Simulation summary

PBEsol run on ordered HfGe₀.₅Si₀.₅O₄ in I4̄, +1% biaxial strain in the (001) plane (remark: doubtful) finished: directionally averaged hole effective mass (harmonic mean) = 1.460 m_e